First-principles data

Task: estimate the rev-vdW-DF2 result for hexagonal LaFI₂ (P6₃/mmc, hexagonal).
Answer: hole mass (harmonic mean over directions) 0.747 m_e

Q: What does vdW-DF3-opt2 give for LaSnSbO6 (P312) (remark: doubtful)?
A: The hole mass (harmonic mean over directions) is 2.868 m_e.

Task: estimate the mTASK result for Rb2InGaAs2O (Cm) (remark: doubtful).
Answer: hole mass (harmonic mean over directions) 0.513 m_e

Task: estimate the vdW-DF2 result for a sheet of In4Se3S (P2/m) (2 layers) (remark: doubtful).
Answer: hole mass (harmonic mean over directions) 2.795 m_e

Q: What does r²SCAN give for triclinic Tl₄C₂Se₅S (P1, triclinic)?
A: The hole mass (harmonic mean over directions) is 1.060 m_e and the energy of mixing from Tl2CS3 and Tl2CSe3 in the C2/c structure is -1.859 meV/atom.

Q: What does EV93 give for a free-standing 2D crystal of triclinic HgVO₃ (P-1, triclinic) (layer count 1)?
A: The hole mass (harmonic mean over directions) is 2.589 m_e.

Q: What does MS0 give for MgSn4ZnO6 (Cm)?
A: The hole mass (harmonic mean over directions) is 0.578 m_e.

Task: estimate the HSE result for RbNbI6 (R-3) (remark: doubtful).
Answer: hole mass (harmonic mean over directions) 0.521 m_e